{"formula": "ThMn4Al8 (101)", "sg": "I4/mmm, #139", "xc": "r2SCAN meta-GGA", "E_surf [J/m²]": 1.62}